Simulation summary

* orthorhombic Ag2VCl5 (Imm2): r²SCAN+U+rVV10 energy above hull 98 meV/atom, density 3.88 g/cm³
* tetragonal Sr2Cu4SbAs3 (P-4m2): DFT-r2SCAN volume 19.5 Å³ per atom
* monoclinic CH6MnN10 (P21/c): r²SCAN+rVV10 shifted to the HSE06 gap onset of direct absorption at 1 per μm 4.15 eV, calculated onset above band gap 0.10 eV, onset of direct absorption at 10 per μm 4.29 eV, direct absorption at 589 nm 0.00 per μm, efficiency of an ideal solar cell 0.5 μm thick by direct absorption 0.0 %
* monoclinic Rh7Pt3 (C2/m): DFT-r2SCAN calculated band gap with spin-orbit coupling 0.00 eV
* LaPt2CuZn (I-4m2): DFT-r2SCAN electrons per atom (filled shells, Cu 3d) 9.8, band centre from the Fermi level (filled shells, Cu 3d) -2.64 eV, electrons per atom (filled shells, Zn 3d) 10, band centre from the Fermi level (filled shells, Zn 3d) -7.36 eV
* ScZr2FeCu2Al3 (Amm2): DFT-r2SCAN volume 16.5 Å³ per atom
* hexagonal Sc2Fe6Ge3 (P-62m): DFT-r2SCAN resistivity times mean free path along worst axis 40.3 ×10⁻¹⁶ Ω m²
* BaCa (P4/nmm): DFT-r2SCAN states at the Fermi level per eV per atom of its element (Ba 5d) 0.77, states at the Fermi level per eV per atom of its element (Ca 3d) 0.41
* WMoSeS3 (P3m1): r²SCAN+rVV10 electron density of states mass 2.0 m_e, effective density of conduction states at 300 K 7e+19 per cm³, distance to the next conduction band 0.00 eV, hole mass 0.89 m_e, hole density of states mass 1.3 m_e, effective density of valence states at 300 K 3.9e+19 per cm³
* rhombohedral CaYbAsBr (R3m): r²SCAN+rVV10 plasma frequency 0.79 eV, rms Fermi velocity 1.59 ×10⁵ m/s, resistivity times mean free path 221 ×10⁻¹⁶ Ω m², lowest plasma frequency 0.73 eV, highest plasma frequency 0.82 eV, resistivity times mean free path along best axis 201 ×10⁻¹⁶ Ω m²
* tetragonal NaBa4Al2B8O18Cl3 (P42nm): r²SCAN shifted to the HSE06 gap onset of direct absorption at 1 per μm 7.04 eV, calculated onset above band gap 0.95 eV, onset of direct absorption at 10 per μm 7.64 eV, direct absorption at 589 nm 0.00 per μm, efficiency of an ideal solar cell 0.5 μm thick by direct absorption 0.0 %
* monoclinic RbSrMnBr5 (C2/c): DFT-HSE06 sizes of the largest moments within atomic spheres (Mn) 4.44 μB
* orthorhombic Hf3CuC (Cmcm): DFT-r2SCAN states at Fermi level with spin-orbit coupling 0.39 per eV per atom, cohesive energy with spin-orbit coupling 6.47 eV/atom
* Ba2Ni2Ge (R-3m): r²SCAN+rVV10 resistivity times mean free path along worst axis 70.8 ×10⁻¹⁶ Ω m², spin polarisation of current 16 %
* orthorhombic RhPt2 (Immm): DFT-r2SCAN absorption of a small sphere in water (400 to 700 nm) 9.7 μm²/μm³, absorption of a small sphere in water (700 to 1350 nm) 2.1 μm²/μm³
* triclinic C9H13Cl2CoNS2 (P-1): r²SCAN+rVV10 distance to the next valence band of its spin 0.06 eV
* monoclinic YWO4 (C2): r²SCAN+U shear modulus 75.4 GPa, Young's modulus 196 GPa, Poisson ratio 0.30, density 7.63 g/cm³, hydrostatic bulk modulus 161 GPa, universal anisotropy index 0.19
* orthorhombic Y5Pd2Te2 (Cmce): r²SCAN+rVV10 electrons per atom (filled shells, Te 5p) 4.5, band centre from the Fermi level (filled shells, Te 5p) -4.13 eV
* triclinic C24H24N4O4Si (P-1): DFT-HSE06 calculated band gap 4.06 eV
* trigonal Y2Sc3S4 (P-3m1): DFT-r2SCAN mean Bader basin volume (Y) 14.8 Å³, mean Bader basin volume (Sc) 17.0 Å³, mean Bader basin volume (S) 25.7 Å³
* tetragonal Sc5Co2Au (I4/mcm): DFT-r2SCAN interband ε2 (0.5 eV) 88, interband ε2 (0.75 eV) 60, interband ε2 (1 eV) 41, interband ε2 (1.25 eV) 37, interband ε2 (1.5 eV) 24, interband ε2 (2 eV) 21
* cubic La21Mn8C12Sb7 (Fm-3m): DFT-r2SCAN reflectance (450 nm) 37 %, reflectance (550 nm) 40 %, reflectance (633 nm) 38 %, reflectance (650 nm) 39 %
* orthorhombic Ce2Zn5Sn (Cmcm): DFT-r2SCAN absorption of a small sphere in water (400 to 700 nm) 15 μm²/μm³, absorption of a small sphere in water (700 to 1350 nm) 5.0 μm²/μm³
* monoclinic C13H14N4OS (P21): r²SCAN+rVV10 formation energy -0.08 eV per atom